Calculated properties

crystal	space group	case	theory	remark	result
cubic ordered Ga0.75Al0.25P	No. 215	Rh_Ga center, ordered alloy	G0W0@r2SCAN + r2SCAN relaxation energies	less sure for a partly filled d or f shell; a lower state may be missing; not converged with the cell's size; not checked against measurements	transition level ε(1+/0) measured from the VBM 0.76 eV
tetragonal strontium titanium oxide	-	Cd_Ti center, charge -2, atom: Sr with 12 O at 2.59 to 2.98 Å, 3.4 Å from the defect	PBEsol ΔSCF on r2SCAN geometries	such values missed their lab check, which had only other elements	Sr 3d core-level binding energy shift from the defect-free crystal 0.15 eV